Computed values

Calculations on the (111) surface of ScCd2Sn (P4/mmm) with r2SCAN+rVV10 yield a vacuum work function of 4.16 eV.
With r2SCAN, we obtain for the (221) facet of MnMo (Pm3̄m) a vacuum work function of 4.06 eV.